We ran r²SCAN with half a core hole on an O atom (neighbours In at 2.03 Å (which has 6 O), In at 2.07 Å (5 O), In at 2.08 Å (5 O)) in amorphous In-Ga-Zn oxide (In:Ga:Zn = 4:2:3) (defect-free, quenched sample 1, 1 eV broadening, energy scale calibrated to ZnO's measured peak) (remark: not checked against measurements; a learned potential made the glass) and found that its peak cross-section of the O K-edge absorption (1st of 2 peaks) is 1.06 Mb and its peak cross-section of the O K-edge absorption (2nd of 2 peaks) is 0.83 Mb.
When W_Al substitution at the Σ5 (210)[001] STGB in Cu3Au-type Al3Sc (GB solute coverage = 2.68 atoms nm⁻²) is calculated with PBEsol + Landauer transport (remark: the same calculation in r2SCAN missed its lab check on pure metals' clean boundaries; may not be converged), the specific resistance added to the clean boundary's is 1.28 fΩ m², the specific resistance is 2.76 fΩ m², the mean electron reflection probability is 61.5 % and the Landauer conductance per area is 0.2230 ×10¹⁵ S/m².